Computed values

| Crystal | Method | Remark | Binding energy (positive if they attract) (between neutral defects) [eV] |
|---|---|---|---|
| Zr_Mo+V_S defect complex in free-standing 2H-MoS2 single layer | rev-vdW-DF2 | not checked against measurements | 0.26 |
| N_S + V_S (same atomic plane) in a free-standing 2H-WS2 ML | rev-vdW-DF2 | not checked against measurements | 0.05 |
| Nb on W's site beside N on Se's site in free-standing monolayer 2H-WSe2 | r2SCAN+rVV10 | not checked against measurements | 0.26 |